{"formula": "Fe2MoAl", "sg": "Fm-3m, #225", "xc": "PBEsol+DMFT at 600 K with a fixed double counting", "magnetic-ion contribution to the states at the poorer edge of the DMFT gap (0 if there is no gap or a wide band sets it) [%]": 0.00}
{"formula": "Zn3MoN4", "sg": "Pmn2_1, #31", "case": "(230) slab", "xc": "r²SCAN", "surface energy [J/m2]": 1.1}
{"formula": "RbYTe2", "sg": "P6_3/mmc, #194", "xc": "r²SCAN", "shear modulus [GPa]": 18, "modulus of elasticity [GPa]": 45}
{"formula": "YScO3", "sg": "Pnma, #62", "xc": "the RPA on the volume (on r2SCAN's orbitals)", "volume in the random-phase approximation [Å^3/atom]": 12.22}
{"formula": "RbBa2I5", "sg": "P21/c", "xc": "r²SCAN", "mass density [g/cc]": 4.52, "energy above the convex hull of competing phases [meV/atom]": -14, "cohesive energy of the solid [eV per atom]": 3.40}
{"formula": "Mg3Si2O5(OH)4", "sg": "P31m, #157", "xc": "r²SCAN", "shear modulus [GPa]": 34, "modulus of elasticity [GPa]": 88, "experiment": "Mg3Si2O5(OH)4 (chrysotile): Young's modulus 160 GPa (asbestos fibre, tensile)"}
{"formula": "Sr3Al2P4", "sg": "C2/c, #15", "case": "(100) slab", "xc": "r²SCAN", "surface energy [J/m2]": 0.7}
{"formula": "KPt2S3", "sg": "R-3m, #166", "xc": "HSE06", "calculated bandgap energy [eV]": 2.1}
{"formula": "ScCu3Ga2", "sg": "P6/mmm, #191", "xc": "r²SCAN", "remark": "the magnetic order is undecided", "maximum local magnetic moment [Bohr magnetons]": 0.10, "saturation magnetization [T]": 0.01, "magnitude of the spin polarisation P at the Fermi energy [%]": 14, "energy of the lowest non-ferromagnetic order relative to the ferromagnetic state [meV per magnetic atom]": -2}
{"formula": "HfCoSi", "sg": "Pnma", "case": "(112) surface", "xc": "r²SCAN", "work function [eV]": 4.2}
{"formula": "Fe11Co5", "sg": "P4/mmm, #123", "xc": "r²SCAN", "maximum local magnetic moment [Bohr magnetons]": 2.92, "saturation magnetization [T]": 2.47, "magnitude of the spin polarisation P at the Fermi energy [%]": 33}
{"formula": "NiPd7", "sg": "Fm-3m, #225", "case": "u: 4.5, double counting: fixed, bands: pbesol, kelvin: 600", "xc": "PBEsol+DMFT at 600 K with U = 4.5 eV and a fixed double counting", "magnetic-ion contribution to the states at the poorer edge of the DMFT gap (0 if there is no gap or a wide band sets it) [%]": 0.00}